DFT results

Calculations on Ir on Si's site in α-quartz SiO2 [P3221] (charge 0, spin 3/2, about C1 symmetry, nucleus: O with 1 Si at 1.62 Å and 1 Ir at 1.86 Å, 1.86 Å from the atom with the most spin, mean of 2 alike) with r²SCAN on HSE06 geometries yield a nuclear quadrupole coupling constant of ¹⁷O of -4.54 MHz and a local spin population from Voronoi analysis of 0.247 electrons.

With r²SCAN, we obtain for CdTe [F-43m] (under [110] uniaxial tensile stress) a transverse strain ε_[001] under an applied tensile strain of 1% of -0.7 %, a transverse strain ε_[001] under an applied tensile strain of 2.5% of -1.7 %, a transverse strain ε_[001] under an applied tensile strain of 5% of -3.5 %, a transverse strain ε_[001] under an applied tensile strain of 7.5% of -5.5 %, a transverse strain ε_[001] under an applied tensile strain of 10% of -7.6 % and a transverse strain ε_[001] under an applied tensile strain of 12.5% of -9.8 %.

Calculations on anatase-type TiO2 containing 2 interstitial Li and 2 Ti-site Al for every 8 formula units (lowest-energy configuration found, relaxed to zero stress, space group P-4m2) with DD-PBE0 on r²SCAN+rVV10 geometries (remark: not checked against measurements) yield a calculated bandgap energy of 3.49 eV.

With rev-vdW-DF2//r²SCAN+rVV10, we obtain for the reaction SiHCl3(g) → SiHCl2* + Cl* (dissociative adsorption; SiHCl2 goes to the C atom and Cl to the Si atom) at an atom of a step's edge and a top atom bonded to it (bare Si and bare C) on 4H-SiC(000-1) with bilayer-height steps and H termination away from the reaction site (2.62 nm² surface cell) (remark: not checked against measurements) a binding energy before reaction (negative if bound) of -0.45 eV and a reaction energy from separated reactants to product of -3.21 eV.

With rev-vdW-DF2, we obtain for AlHCl2 on W(110) (remark: this method missed its lab check) a binding energy to the surface (negative if bound) of -2.97 eV and an energy of formation from Al(s), HCl(g) and H2(g) of -4.64 eV.

With r²SCAN, we obtain for an O atom (bonded to 1 Ga and 3 Zn; 2.89 Å from the defect) at an O vacancy holding two H (charge +2; as one H on metal and a hydroxyl; the missing O was bonded to 3 Zn; nearest metals Zn at 1.8 Å, Zn at 2.2 Å, Zn at 2.5 Å, Zn at 3.2 Å and In at 3.7 Å) in a-InGaZnO4 model prepared by cooling at 270 K/ps (remark: not checked against measurements; a learned potential made the glass; without the cell's charged background, about 0.2 eV higher per unit of positive charge; with the core hole its sign may differ) an initial-state O 1s core-level binding energy shift relative to the O average in the defect-free film of 0.08 eV and an initial-state oxygen 1s core-electron binding energy minus that of the same atom without the defect of 0.18 eV.

Calculations on the band of the bend of SiH bonded to Ge and two Si (2 modes per cell) at the reacting site after the step SiH2Cl2(g) → SiHCl2* + H* (at the two atoms of one dimer (bare Si and bare Si)) on clean Si0.75Ge0.25(001)-2×1 (cell area 2.4 nm²) with PBEsol (remark: not checked against measurements; the product may have lower forms) yield an absolute IR intensity A per cell (E-field perpendicular to the surface) of 0.6 km/mol.

Calculations on an In atom (bonded to 6 O at 2.09 to 2.33 Å) in amorphous In-Ga-Zn-O (In:Ga:Zn = 2:1:2) (quenched structure 2, no defects) with LAK on r²SCAN geometries (remark: such values missed their lab check, which had only other elements; a learned potential made the glass) yield a ¹¹⁵In quadrupolar coupling constant C_Q of -199 MHz.

Calculations on the gas-phase reaction SiBr3Cl → SiBr3 + Cl with PBE0-D3(BJ) (remark: not checked against measurements) yield a reaction enthalpy at 298 K of 426.0 kJ/mol and a reaction entropy at 298 K and 1 bar of 142 J/(mol K).

With r²SCAN+rVV10, we obtain for the etch reaction Co(s) + 2 HCl(g) + 2 CO(g) → CoCl2(CO)2(g) + H2(g) of crystalline Co [P63/mmc] (remark: another spin state is close in energy) an overall reaction energy, normalized per atom removed of -1.05 eV.

Calculations on an In atom (bonded to 6 O at 2.10 to 2.26 Å) in In2O3 in the amorphous phase (quenched structure 4, no defects) with r²SCAN (remark: such values missed their lab check, which had only other elements; a learned potential made the glass) yield a ¹¹⁵In quadrupolar coupling constant C_Q of 149 MHz and an electric field gradient asymmetry parameter of 0.51.

Calculations on an inhibitor layer of butanoic acid (bound by nPrCOOH → C4H7O2* + ½ H2) on Ru (0001), bare (1.57 nm² supercell) with r²SCAN+rVV10 (remark: this method missed its lab check on layers' densities and losses) yield a saturation coverage, until sites run out or further molecules gain over 1.3 eV less than the first of 6.3 molecules per nm².

Calculations on the reaction Al(N(CH3)2)2* → Al(N(CH3)2)* + N(CH3)2* on Al-terminated θ-CuAl2(001) with r²SCAN+rVV10//rev-vdW-DF2 (remark: the same calculation in rev-vdW-DF2 missed its lab check; the surface itself rearranges) yield an intrinsic activation energy of the surface step, from the adsorbed reactant of 0.76 eV.

Calculations on the electron-impact fragmentation of C2N2 gas into the anion NCC⁻ and the atomic cation N⁺ (parent molecule: cyanogen) with CCSD(T)//ωB97X-D3(BJ) (remark: not checked against measurements) yield a 0 K thermochemical limit for the reaction of 20.32 eV.

With r²SCAN+rVV10, we obtain for the reaction 1/2 Br2(g) → Br(surface) on Br/Cu(100) with 7.9 Br atoms nm⁻² adsorbed on the originally clean surface (1.01 nm² surface cell) (remark: this method missed its lab check) a mean reaction energy between zero coverage and this coverage of -2.20 eV and a mean reaction energy between 3.9 nm⁻² and this coverage of -2.00 eV.

Calculations on the Σ = 25 (430) symmetric tilt boundary with a [001] tilt axis in fcc Ir with RPBE (remark: the same calculation in r2SCAN missed its lab check) yield a GB energy of 1.631 J/m².